Simulation summary

PBEsol predicts that W3MoO12 (Pmm2) (-3% biaxial strain in the (001) plane) has a cell volume per atom of 13.6 Å³/atom.
PBE predicts that CaBi2O4 (Imma, No. 74) has a density of 7.095 g/cm^3, a mean distance to the closest neighbouring atom of 2.311 Å, a lattice parameter a of 6.947 Å, a unit-cell edge length b of 7.109 Å, a lattice constant c of 9.896 Å and a shortest interatomic distance involving Bi of 2.255 Å.
PBE gives In3Al2P5 (R3m, No. 160) (biaxial ε_∥ = -1.2%, (0001) plane) a lattice parameter a of 4.032 Å, a lattice constant c of 50.40 Å, a density of 3.884 g/cm^3, a mean distance to the closest neighbouring atom of 2.443 Å, a shortest bond length from In to its first coordination sphere of 2.520 Å and a maximum distance from In to its first-shell neighbors of 2.581 Å.
PBE predicts that beryllium sulfide (BeS) (P42/mnm, No. 136) has a hole effective mass (harmonic mean over directions) of 0.620 m_e.
PBEsol gives iron diantimonide (FeSb2) (Pnnm, No. 58) (remark: doubtful) a mean density of states in a window of roughly ±0.2 eV centred on E_F of 0.492 states/eV per atom.
PET-OMat-S (machine-learned potential) predicts that Ta2NbMoCo8 (P3m1) has a lowest ω_opt(Γ) (< 0 if imaginary) of 54.05 cm⁻¹.
LDA gives InAlN2 (P3m1, No. 156) (+1% [0001] uniaxial strain) a theoretical VBM–CBM gap of 1.05 eV. In experiments on Al0.5In0.5N (alloy, wurtzite, P63mc), the optical gap is 2.56 eV (film, sputtered on sapphire, degenerate n-type 10^20-10^21 cm-3, Burstein-Moss shifted).
r2SCAN gives MnRhNiGe (F-43m) a magnetic moment of 1.22 μB per atom.
PBEsol gives Ga3P2Sb (P3m1, No. 156) (cell parameters taken from In3P2Sb) an elastic stiffness coefficient c44 of 27.07 GPa, a ν_H of 0.024, an isotropic aggregate V_P of 3.801 km/s, a transverse wave speed c_T in a polycrystalline solid of 2.655 km/s and an elastic-constant Debye temperature T_D of 281.7 K.
PET-OMAD-S (machine-learned potential) predicts that VNbC2 (P4/mmm) (on the lattice of ZrNbC2) has an isotropic shear modulus μ (Hill approximation) of 105.6 GPa, a Young's modulus (Voigt–Reuss–Hill average) of 256.6 GPa, an elastic stiffness coefficient c11 of 305.0 GPa, an elastic stiffness coefficient c12 of 52.49 GPa, an elastic stiffness coefficient c13 of 90.57 GPa and an elastic stiffness coefficient c33 of 274.1 GPa.
non-SCC DFTB (tight binding) predicts that SiO2 (P6222) (+3% biaxial strain in the (10-10) plane) has a lowest ω_opt(Γ) (< 0 if imaginary) of 54.41 cm⁻¹.
PBE+D3(BJ) gives MgCaCl4 (P2/m) (remark: without LO-TO splitting) a highest Γ-point phonon frequency of 322 cm⁻¹.